DFT (LDA) predicts that the (001) surface of Ba2ScO4 in I4/mmm (19.8 Å film) has a N(E) within ~0.2 eV of EF of 1.200 states/eV per atom.
DFT-PBEsol gives rhombohedral Ni₃Cu₂ (101̄1) in No. 166 (4.3 Å film) an average distance from each atom to its closest neighbor of 2.376 Å, a film thickness t from the outermost nuclear positions of 3.412 Å and a minimum distance between any two atoms of 2.352 Å.
DFT (LDA) predicts that monoclinic Co₂Hf₃Ge₄ (010) in No. 12 (6.0 Å film) (remark: doubtful: it includes the strain energy of another functional's geometry) has a surface energy γ of 2.08 J m⁻².
DFT-PBEsol predicts that the (10-10) surface of BaRh2Sb in R-3m (6.5 Å film) has a surface energy γ of 1.31 J m⁻².
HSE12s predicts that tetragonal CaSc₄Pd₅ (110) in No. 123 (9.4 Å film) has a calculated band gap of 0.00 eV.
rVV10 gives a two-dimensional crystal of monoclinic Mo₅S₃Se₇ in No. 8 (1 layer) a formation energy from the elements of -0.62 eV atom⁻¹.
DFT-PBEsol gives Ti4NbGa3 in I4/mmm a bulk modulus of 136 GPa.
DFT-PBEsol predicts that orthorhombic Ni₅In (100) in No. 65 (5.5 Å film) has a work function of 4.78 eV.